DFT results

Within r²SCAN, HfZn$_3$Ga$_3$ in R-3m, no. 166 is found to have a shear modulus of 52 GPa and a Young's modulus of 130 GPa.
Within HSE06 fit to orders, Ba$_2$VO$_4$ in P2$_1$/c, no. 14 (transition: Curie) is found to have a Curie-Weiss temperature by the fit to orders in HSE06 of -1 K.
Within r²SCAN, the (100) facet of Zr$_3$Ir in I-42m, no. 121 is found to have a surface energy of 1.84 J/m2.
The (111) facet of Zr$_2$CuGeSi$_3$ in Cmcm, no. 63 was studied in r²SCAN, where its work function equals 4.19 eV.
Within PBEsol+DMFT at 600 K with a fixed double counting, paramagnetic, ScMnPt$_6$ in P4/mmm, no. 123 (double counting: fixed, bands: pbesol, kelvin: 600) is found to have a paramagnet's gap by DMFT of 0.0 eV, a paramagnet's largest lasting local moment along one axis by DMFT of 4.01 μB and a largest instantaneous local moment along one axis by DMFT of 4.11 μB.
ZrNi$_3$Ga$_2$ in P6$_3$/mmc, no. 194 was studied in r²SCAN, where its formation energy equals -0.54 eV/atom.
Ta$_3$SiC in Cmcm, no. 63 was studied in r²SCAN, where its shear modulus equals 134 GPa and its Young's modulus equals 343 GPa.
MgGaF$_5$ in C2/c, no. 15 was studied in G₀W₀@r2SCAN, where its computed excess of the least direct gap over the band gap by G0W0, before the exciton equals 0.00 eV.